Calculated properties

4H-SiC, defect pair of a carbon interstitial and a carbon interstitial, 4H structure, net charge 0, Cs-symmetric geometry; HSE06 at r2SCAN's lattice; d_min(C–C) at the defect 1.350 Å